{"compound": "Ta", "space_group": "Im-3m", "system": "step along [1-10] on the (110) surface, unreconstructed, one layer high", "method": "PBEsol", "remark": "not checked against measurements; not resolved from the numerical error", "step-step interaction coefficient A (energy per unit length A/w², terrace width w) [meV Å]": 25}
{"compound": "Ta on one N site 0.8 Å below the N-terminated ε-TaN(101̄1) surface", "system": "Ta displaced from the lattice site after relaxation", "method": "r²SCAN+rVV10 on rescaled rev-vdW-DF2 geometries", "remark": "the same calculation in rev-vdW-DF2 missed its lab check on pure metals; reference state: metastable, as a structure with a displaced host atom lies over 1 eV lower", "energy change on moving the impurity to this site from an equivalent site 4.8 Å below the surface [eV]": -7.47}
{"compound": "reactant adduct in the vapor-phase ligand-exchange step SnH₃(CH₃) + BH₃ → SnH₄ + BH₂CH₃", "system": "calculated as a singlet", "method": "ωB97M-V//ωB97X-D3(BJ)", "remark": "not checked against measurements", "enthalpy minus the summed enthalpies of the isolated reactants, all at 298 K [kJ/mol]": -59.3}
{"compound": "a regular Si-Si bond near the interface of SiO2 on Si0.75Ge0.25(001) strained to Si", "system": "1.5 Å into the Si0.75Ge0.25 from interface 1, total charge 0, reaction: Si-Si + HF → Si-F + H-Si", "method": "HISS", "remark": "one path at one site in one model; more than one step, with one saddle converged; not checked against measurements", "barrier for the forward reaction [eV]": 0.21, "activation energy of the reverse reaction [eV]": 2.00}
{"compound": "one Ta atom on free-standing monolayer 1H-MoS₂ with one S vacancy in the top face, under 2% biaxial tensile strain", "method": "HSE06+rVV10 on r²SCAN+rVV10 geometries", "remark": "the same calculation in r2SCAN+rVV10 missed its lab check", "binding strength at the deepest site, measured from the isolated atom (positive if bound) [eV]": 6.72, "transition-state energy for penetration relative to the free atom [eV]": -4.35, "most favourable site energy, adatom on the perfect sheet taken as zero [eV]": -3.28, "ΔETS for passing through the sheet (ref. adatom on pristine sheet) [eV]": -0.91}
{"compound": "reaction IrCl(CO)₃* → IrCl(CO)₂* + CO* on the Al/Ir termination of IrAl(110) precovered by H at 7.8 per nm²", "system": "cell cross-section 1.02 nm^2", "method": "harmonic transition-state theory on RPBE//rev-vdW-DF2", "remark": "a bond is so stretched that an adsorbate may be little more than its pieces; an adsorbed state may be short-lived; the layer rearranges into a higher form than its reference, and a lower one may exist; may be too fast, as any rise to the separated fragments isn't counted; further bonds break past the saddle", "lg(k_fwd/s⁻¹) at 200 °C": 7.2, "lg(k_fwd/s⁻¹) at 300 °C": 8.1, "lg(k_fwd/s⁻¹) at 400 °C": 8.7}
{"compound": "GaAs", "space_group": "F-43m", "system": "ordered alloy with Te on 1 of 8 As sites, neutral Ga8As7Te cell of symmetry F-43m, in tension along [111], other stresses relaxed", "method": "r2SCAN", "remark": "not checked against measurements; earlier instabilities weren't tested", "ideal tensile strength σ_ideal at the first Cauchy stress maximum [GPa]": 10.2, "critical engineering strain εc at peak tensile stress [%]": 15, "Δσ_ideal/σ_ideal(pure host) [%]": -22.6}
{"compound": "fivefold-coordinated site on the α-AlF₃ (011̄2) surface", "system": "ligand transfer F* + Zn(C2H5)2 → C2H5* + ZnF(C2H5), which hands C2H5 to a top Al atom (originally bonded to 5 F), 1.92 nm^2 surface supercell", "method": "RPBE//r²SCAN+rVV10", "remark": "r2SCAN+rVV10 missed its lab check on barriers; a lower path may exist", "activation energy from the adsorbed state [eV]": 0.65, "TS energy relative to separated reactants [eV]": 1.12, "activation energy of the reverse reaction, measured from the adsorbed products [eV]": 0.05}
{"compound": "orthorhombic silicon carbodiimide nitride", "space_group": "Aea2, No. 41", "system": "magnesium atom occupying a carbon lattice site (Mg_{C}), at chemical potentials of -3.01 eV (Mg) and 0 eV (C) with respect to the elemental reference phases", "method": "r²SCAN with HSE06 band edges", "remark": "the host itself is unstable; the chemical potentials are unsure; not converged with the cell's size; an unsure finite-size correction; not checked against measurements", "formation energy in the +4 charge state with the Fermi level at the valence band maximum [eV]": 0.22, "formation energy in the +3 charge state with the Fermi level at the valence band maximum [eV]": 0.19}
{"compound": "cubic ordered Mg₀.₇₅Cd₀.₂₅Te", "space_group": "P4̄3m, No. 215", "system": "iron atom occupying a magnesium lattice site (Fe_{Mg}), chemically ordered alloy", "method": "r²SCAN+rVV10", "number of unpaired electrons in the +1 charge state": 5, "number of unpaired electrons in the 0 charge state": 4, "number of unpaired electrons in the -1 charge state": 3, "m_loc(Fe), q = +1, PAW-sphere projection [μB]": 3.67, "m_loc(Fe), q = 0, PAW-sphere projection [μB]": 3.43, "m_loc(Fe), q = -1, PAW-sphere projection [μB]": 2.79}
{"compound": "breaking of the In-N bond in a cluster model of InN, InCl₂(H₂O)-NHIn(OH)₂(H₂O), on reaction with H₃PO₄ in the aqueous phase", "system": "3 additional explicit water molecules, 1 M etchant, pathway in which the metal first binds the incoming group", "method": "ωB97M-V/SMD//B3LYP-D4", "remark": "this method missed its lab check; the metal has fewer neighbors than in many solids, so may react far more easily than its film; the metal may hold too few waters; ωB97M-V's barriers on metals are below measured ones; forms with a further bridge, which can be much lower, were left out", "gas-phase electronic energy term in the Gibbs free energy barrier ΔG‡ at 25 °C [kJ/mol]": -14.2, "implicit solvation term in ΔG‡ (25 °C) [kJ/mol]": 91.7, "zero-point correction to the Gibbs free energy barrier at 25 °C [kJ/mol]": -4.5, "thermal enthalpy term in the activation free energy at 25 °C [kJ/mol]": 0.4, "entropic contribution (−TΔS‡) to the Gibbs free energy of activation at 25 °C [kJ/mol]": -1.6}
{"compound": "bare (0001) face of beta-Si₃N₄", "system": "C atom (in C2H5Ga; bonded to 2 H, C and Ga) of reacted GaEt3 (split into C2H5Ga (on N) and 2 × C2H5 (on Si)), surface concentration Γ = 0.67 nm⁻²", "method": "r²SCAN ΔSCF on r²SCAN+rVV10 geometries", "remark": "not checked against measurements; the surface is metastable, as it has a lower form; other products may be lower", "carbon 1s core-level binding energy shift relative to C with 2 H, C and Ga neighbours in gaseous triethylgallium [eV]": 0.06, "initial-state C 1s core-level binding-energy shift relative to C bonded to 2 H, C and Ga in GaEt3(g) [eV]": 1.28, "final-state (screening) part of the C 1s shift (relative to C bonded to 2 H, C and Ga in gaseous GaEt3) [eV]": -1.22}
{"compound": "bare Ru(0001) surface", "system": "band of the skeletal bend at Ru bonded to C and 9 Ru (mixed with the skeletal bend at CH2 bonded to C and three Ru; antisymmetric Ru-C stretch of CH2 bonded to C and three Ru; one mode per cell) at the reacting site after the step ZnEt2 → ZnEt* + Et*, supercell cross-section 1.0 nm²", "method": "PBEsol", "remark": "not checked against measurements; the product may have lower forms", "infrared intensity per cell for polarization perpendicular to the surface [km/mol]": 0.0}
{"compound": "wurtzite GaN", "space_group": "P63mc", "system": "Be on Ga's site next to interstitial F, charge -1, spin 1/2, about Cs symmetry, nucleus: F with 1 Be at 1.54 Å, part of the defect, 2.05 Å from the atom with the most spin", "method": "r²SCAN on HSE06 geometries", "remark": "in a test radical the isotropic part was over 25% off the all-electron value", "isotropic part of the fluorine-19 hyperfine coupling [MHz]": 538, "axial component b of the fluorine-19 hyperfine interaction (A∥ = a_iso + 2b) [MHz]": 213}
{"compound": "amorphous HfO2 on amorphous In3GaZn2O8", "system": "Hf atom (bonded to 7 O at 2.03 to 2.22 Å; 2.1 Å from the defect's centre; 6.1 Å into the amorphous HfO2 from the other interface) at an O vacancy (charge +2; 4.4 Å into the amorphous HfO2 from the interface) in a stack", "method": "HSE06", "remark": "one small model of the interface; includes a wider rearrangement of the stack; atoms move off their sites; the defect has rebonded away from its first site", "hafnium partial atomic charge (IAO scheme, ground state) [e]": 1.54}
{"compound": "CaMgSi₂O₆ in the amorphous state", "system": "reaction Mg-O + HF → Mg-F + H-O of one molecule with one Mg-O bond, at a representative 2.14 Å Mg–O bond, with the attacked Mg coordinated by 4 O, and the leaving O by 1 Si and 3 Mg at 88°, 116° and 133° to that bond", "method": "r²SCAN+rVV10", "remark": "this method missed its lab check on reaction energies; a learned potential made the glass; other bonds change too; the search is unsure in glasses with a metal; the molecule falls apart with no barrier", "energy of the product minus that of the free molecule plus the empty glass [eV]": -0.91}